NiAs-type IrSn, +0.8% biaxial strain in the (0001) plane
functional: PBEsol
DOS near EF (about ±0.2 eV): 0.415 states/eV per atom
Fermi-surface average of vF: 7.569 10⁵ m/s
direction-averaged Drude plasma frequency: 6.267 eV
bare in-plane plasma frequency ωp,ab: 6.771 eV
c-axis Drude plasma frequency: 5.111 eV
direction-averaged ρλ: 10.93 10⁻¹⁶ Ω m²